DFT results

formula & symmetry & system & functional & remark & result \\
\hline
non-crystalline In–Ga–Zn oxide with [In]:[Ga]:[Zn] = 2:3:1 & - & O atom (bonded to 2 In, 1 Ga and 1 Zn; to 2 In and 2 Ga without the defect; 1.62 Å from the defect) at an O vacancy (charge +2; the missing O was bonded to 1 In, 2 Ga and 1 Zn; nearest metals In at 2.0 Å, Ga at 2.0 Å, Zn at 2.2 Å, Ga at 2.4 Å and Ga at 3.4 Å) & HSE06 on r2SCAN geometries & such values missed their lab check; a learned potential made the glass; includes a lasting rearrangement of the glass & C_Q (e²qQ/h) of ¹⁷O 4.51 MHz \\
dissociation of adsorbed SiH2I2 into adsorbed SiHI2 and H on the F-covered, Si-terminated NbSi2(10-12) surface (16.3 F nm⁻²) & - & 1.53 nm² cell & r2SCAN+rVV10//rev-vdW-DF2 & the same calculation in rev-vdW-DF2 missed its lab check on clean surfaces' barriers; the surface itself rearranges; it may split as it lands; the layer has a lower arrangement that the search missed; the layer rearranges into a higher form than its reference, and a lower one may exist; may include a further rebuilding of the surface; only an estimate, as no saddle converged & energy barrier for the surface reaction from the adsorbed initial state 2.25 eV \\
(Ca, Mo)-codoped t-HfO2 (P42/nmc) with dopants on 3.12% and 3.12% of cation sites, respectively & - & stress-free, one quasi-random Hf30CaMoO64 cell & r2SCAN+rVV10 & not checked against measurements & pseudocubic short-axis length 5.063 Å; middle pseudocubic lattice parameter 5.066 Å; maximum pseudocubic lattice parameter 5.186 Å \\
the aqueous cleavage of the Si-C bond of Si(OSiH3)2(OH)-CH3 (a cluster model of a low-k organosilicate) by H3PO4 & - & 3 further explicit waters, etchant at 1 mol/L, direct path with no adduct & B3LYP-D4/C-PCM & this method missed its lab check & G(top) − G(bottom) at 25 °C for the two points that set the ωB97M-V barrier 202.5 kJ mol⁻¹ \\
clean Al(111) & - & ordered monolayer of the thiol C18H38S (R-SH → RS* + ½ H2, R = octadecyl), 4.15 molecules per nm², 2 per cell & rev-vdW-DF2 & this kind of calculation missed its lab check & z_max(molecules) − z_max(uncoated surface), excluding H atoms 19.2 Å \\
bare wurtzite ZnO(10-10) & - & recoil ejection of Zn from the surface, kick 50° from the outward normal at a random open azimuth to the Zn atom, which has 3 Zn-O bonds to the surface and lies 0.34 Å below the highest atom, 1.34 nm² cell at 0 K, one trajectory after a recoil of 10.81 eV & r2SCAN molecular dynamics & may be off, as the trajectory didn't conserve energy well & upward displacement of the Zn atom at 14.52 fs 0.53 Å; upward displacement of the Zn atom at 29.77 fs 1.05 Å; upward displacement of the Zn atom at 45.56 fs 1.51 Å; upward displacement of the Zn atom at 65.9 fs 2.01 Å; upward displacement of the Zn atom at 94.42 fs 2.54 Å; upward displacement of the Zn atom at 127.39 fs 3.01 Å \\
aqueous-phase oxidation by H2O2 of the Si-H bond in silicon modeled as a SiH(SiH3)2-H cluster & - & 1 further explicit water, etchant at 1 mol/L, an alternative to the lowest path found, one-step oxidation & LC-ωPBE-D3(BJ)/SMD//B3LYP-D4 & this method missed its lab check & Δ‡G at 25 °C (greatest increase from the reactants or any preceding local minimum) 176.7 kJ mol⁻¹ \\
SiC & P63mc & H interstitial at a 3SSF(5,3) on (0001), 4H polytype, Zhdanov numbers counted towards the Si face, charge +1 & PBEsol on rescaled r2SCAN geometries (VASP) & not checked against measurements; a relaxation didn't converge; uncertain by about 0.01 eV from the potential step across the fault & E_seg to the most favorable site near the polar fault's center, referenced to the side where the guest is lower in energy (negative = binding) 0.067 eV \\
zircon-type HfSiO4 & - & nearest-neighbor N_O–P_Si pair, charge -1, spin 1/2, about C1 symmetry, nucleus: Si with 4 O at 1.61 to 1.63 Å, 3.65 Å from the atom with the most spin & HSE06 hybrid DFT & this charge is never the stable one; the isotropic part lacks core polarization & ²⁹Si HFC Axx (principal value of smallest magnitude) -0.08 MHz; intermediate-magnitude principal value of the ²⁹Si hyperfine tensor 0.66 MHz; largest-magnitude principal value of the ²⁹Si hyperfine tensor -2.70 MHz \\
N vacancy close to the SiO2/GaN interface for the two polar orientations of GaN & - & 0.7 Å into the GaN from interface 2, the N face, (000-1), of GaN against SiO2, total charge +1, reaction: among the atoms of the N vacancy + H2, a step that breaks Ga-H and Si-H and forms Ga-H and Si-H & r2SCAN + harmonic transition-state theory & one path at one site in one model; a more direct path may be much lower; only H's modes are counted, with one too many at the saddle; no tunnelling; not checked against measurements & kf,H/kf,D at 125 °C 1.4; kf,H/kf,D at 400 °C 1.2 \\
am-HfO2 with a surface F concentration of 6.7 at./nm² & - & C atom (bonded to 3 H and N; one of 4 alike) of intact adsorbed SiMe2(NMe2)2, coverage 0.84 per nm² & HSE06 ΔSCF on r2SCAN+rVV10 geometries & its lab check passed, but had no case like this; one small patch, and a learned potential made the glass; the surface is metastable, as it has a lower form & binding energy Eb of the carbon 1s level with respect to the vacuum level of the surface without adsorbates (calibrated to one measured line) 291.77 eV \\
second transition state in the aqueous cleavage of the Si-O bond of SiF3-OSn(OH)3 (a cluster model of a silicate of Sn) by OH⁻ & - & 3 further explicit waters, etchant at 1 mol/L, associative path; at this point: 2 H transfers & B3LYP-D4/C-PCM & - & interatomic distance r(Si-O) for the bond to the departing group 1.652 Å; magnitude of the imaginary vibrational frequency 466 cm-1 \\